According to PET-OMAD-S+D3(BJ) (machine-learned potential), Ba3Bi2Sb4 (C2/c) has a cell volume per atom of 35.3 Å^3/atom.
At the HSE06 level, Sr6In2O (Fm-3m) (+0.5% uniaxial strain along [111]) shows a cell volume per atom of 34.3 Å^3/atom.